At the PBEsol at r²SCAN's lattice level, C on B's site next to Mg on B's site in BN (F-43m) (charge -2, C1 symmetry) shows an average C–N bond length over 2 bonds to the defect C of 1.426 Å.